Calculations on BaSc$_{31}$S$_{32}$ [P4/mmm] with r2SCAN yield a formation energy of -2.08 eV/atom.

With r2SCAN, we obtain for Sc6HfNb5O24 [P-1] a formation energy of -3.34 eV/atom.

With RPBE, we obtain for the (110) facet of TaNb$_{4}$S$_{4}$ [I4/m] an adsorption energy of H by RPBE of 0.03 eV.

With r2SCAN+rVV10, we obtain for a neutral S-site vacancy (V$_\text{S}$) in K$_{3}$Sr$_{16}$Sm$_{5}$As$_{2}$S$_{22}$ [C2/m] (remark: 4f moments left out) a change of the net moment by a vacancy of 0.98 μB.